Computed values

## SiH2N(C(CH3)(NCH3))(CH3) adsorbed on Ru(10-11)
RPBE//rev-vdW-DF2 results
remark: the same calculation in rev-vdW-DF2 missed its lab check; some starts fell apart, so it may be short-lived
formation energy ΔEf with respect to gaseous CH4, NH3, SiH4 and H2: 3.50 eV